r2SCAN+rVV10 and r2SCAN gives defect chalcopyrite mercury indium selenide a C11 of 44.8 GPa, a C12 of 26.5 GPa, a C13 of 28.8 GPa, a C33 of 47.3 GPa, a C44 of 23.5 GPa and a C66 of 22.9 GPa.
r2SCAN+U and HSE06 predicts that ZnNi2WO6 (R3) has a C11 of 244 GPa, a C12 of 102 GPa, a C13 of 63.3 GPa, a C33 of 190 GPa, a C44 of 36.6 GPa and a C14 of 19.9 GPa.
r2SCAN predicts that Ga5As3S3 (Pmm2) has a C11 of 123 GPa, a C12 of 11.1 GPa, a C13 of 32.7 GPa, a C22 of 113 GPa, a C23 of 31.4 GPa and a C33 of 77.4 GPa.
r2SCAN predicts that BaSrZn2O2Se2 (P3m1) has a C11 of 103 GPa, a C12 of 49.1 GPa, a C13 of 36.8 GPa, a C33 of 83.9 GPa, a C44 of 28.5 GPa and a C14 of -2.8 GPa.
r2SCAN gives SrAl2(PO4)2F2 (P2_12_12_1) a C11 of 207 GPa, a C12 of 74.1 GPa, a C13 of 63.3 GPa, a C22 of 215 GPa, a C23 of 68.2 GPa and a C33 of 210 GPa.
r2SCAN predicts that BaCu2F8 (C2) has a C46 of -2.0 GPa.
r2SCAN gives Li8SiO6 (P63cm) a C11 of 162 GPa, a C12 of 43.1 GPa, a C13 of 48.9 GPa, a C33 of 156 GPa and a C44 of 68.9 GPa.
r2SCAN gives GaAl2(PO4)3 (C2) a C46 of 8.8 GPa.
r2SCAN+U and HSE06 gives NiIn2GeO6 (R3) a C11 of 335 GPa, a C12 of 161 GPa, a C13 of 108 GPa, a C33 of 234 GPa, a C44 of 77.5 GPa and a C14 of 9.4 GPa.
r2SCAN gives thallium pentaphosphide (Pmc2_1) a C11 of 137 GPa, a C12 of 5.8 GPa, a C13 of 4.9 GPa, a C22 of 25.6 GPa, a C23 of 9.6 GPa and a C33 of 48.2 GPa.
r2SCAN gives CuCd2InS4 (I-42m) a C11 of 80.7 GPa, a C12 of 57.8 GPa, a C13 of 58.9 GPa, a C33 of 85.9 GPa, a C44 of 30.7 GPa and a C66 of 31.9 GPa.
r2SCAN+U and HSE06 gives BaMo2O3(PO4)(P2O7) (Cc) a C46 of -11.4 GPa.